Computed values

Compound & System & Theory & Remark & Result \\
\hline
CO2(a) → CO(a) + O(a) on the Ir(211) surface with a preadsorbed oxygen density of 5.5 atoms/nm² & 1.09 nm² cell & RPBE//rev-vdW-DF2 & the reactant is unbound in this method, so this means little & reaction barrier measured from the adsorbed reactant 1.39 eV \\
the reaction Si2H6* → SiH3SiH2* + H* on Mo(321) precovered with 10.8 F per nm² & 1.11 nm² cell & r2SCAN+rVV10//rev-vdW-DF2 & the same calculation in rev-vdW-DF2 missed its lab check on clean surfaces' barriers; an adsorbate has partly split; an adsorbed state may be short-lived; it may split as it lands; the saddle is mainly another motion than the bond's breaking; the top lies below the separated reactants or products & reaction barrier measured from the adsorbed reactant 0.08 eV \\
CH3OH* → CH3O* + H* on Ru(0001) precovered with 9.8 CO/nm² & 1.02 nm² cell & rev-vdW-DF2 & this method missed its lab check on clean surfaces' barriers; the barrier may be too high, as the path starts above the reactants' lowest state & reaction barrier measured from the adsorbed reactant 1.08 eV; reverse activation barrier from the separately adsorbed products 1.48 eV; ΔE_TS relative to the clean surface (gas-phase reference for both) 0.04 eV \\
reaction Ru(Me-amd)2(CO)2* → Ru(Me-amd)(CO)2* + Me-amd* on Al-terminated RuAl(100) precovered with 4.3 C2H5 per nm² & 1.61 nm² cell, Me-amd: N,N'-dimethylacetamidinate & r2SCAN+rVV10//rev-vdW-DF2 & the same calculation in rev-vdW-DF2 missed its lab check on clean surfaces' barriers; the barrier may be too high, as the path starts above the reactants' lowest state; only an estimate, as no saddle converged & reaction barrier measured from the adsorbed reactant 1.79 eV; TS energy vs. gas-phase reactant 0.65 eV \\